First-principles data

saddle point for the gas-phase SiI2(OCH3)2 + HI → SiI3OCH3 + CH3OH protonolysis reaction, on the singlet potential energy surface; ωB97X-D3(BJ); length of the forming H–O bond 1.04 angstrom; Mayer's bond order for the nascent hydrogen-oxygen bond 0.69
the reactant complex of the gas-phase protolysis Ru(acac)3 + HCl → Ru(acac)2Cl + Hacac, doublet; Hacac: acetylacetone (enol), acac: acetylacetonate; ωB97X-D3(BJ); r_H–O (bond formed during the reaction) 1.77 angstrom; bond order (Mayer) of the H–O bond formed on going from reactants to products 0.05
saddle point for the gas-phase Ta(CH3O)3(OH)2 + H2O → Ta(CH3O)2(OH)3 + CH3OH protonolysis reaction, on the singlet potential energy surface; ωB97X-D3(BJ); length of the forming H–O bond 1.21 angstrom; Mayer's bond order for the nascent hydrogen-oxygen bond 0.47
gas-phase protolysis Co(acac)2 + (CH3)2NNH2 → Co(CH3N(CH3)NH)(acac) + Hacac, Hacac: acetylacetone (enol), acac: acetylacetonate; ωB97X-D3(BJ); new H–O bond length in the second product 1.01 angstrom; H–O Mayer bond order in the second product (new bond) 0.86